First-principles data

Q: What does SCAN give for Ag4CaCdN2I2 [I4/mmm] (remark: doubtful: it includes the strain energy of another functional's geometry)?
A: The energy of mixing from Ag2CaNI and Ag2CdNI in the P4/mmm structure is -20.04 meV/atom.